DFT results

Compound, Space group, System, Functional, Seebeck coefficient at 300 K (doping 1e+18 per cm³) [μV/K], Seebeck coefficient at 300 K (doping 1e+19 per cm³) [μV/K], Seebeck coefficient at 300 K (doping 1e+20 per cm³) [μV/K]
Al₂SnO₅, "Cmcm, orthorhombic", n-type conduction, r2SCAN+SOC, -378, -190, -58